First-principles data

1. a-Si₃N₄ with 4.3 NH₂/nm² and 4.3 NH/nm², reaction N-H* + MoCl5 → N-MoCl4* + HCl at a full inhibitor layer of 2,2,6,6-tetramethyl-3,5-heptanedione (enol) (bound by Hthd + NH2* → C11H19O2* + NH3; 1.7 per nm²), less one molecule per cell,, 1.16 nm² cell: r2SCAN+rVV10 (remark: an unconfirmed saddle; one patch of a glass that a learned potential made; the reference layer relaxed to a lower form; the slab has a lower form) Mo–N distance of the forming or breaking bond in the activated complex 1.90 angstrom, smaller reactive N-H separation at the transition state 1.05 angstrom, reacting N-H distance at the transition state (longer of two) 3.06 angstrom, Mo–Cl distance of the forming or breaking bond in the activated complex 2.94 angstrom, H–Cl distance of the forming or breaking bond in the activated complex 2.00 angstrom